First-principles data

Cs4Pb4I7Cl5 in Pm was studied in TM (remark: doubtful: it includes the strain energy of another functional's geometry), where its heat of formation equals -1.39 eV per atom.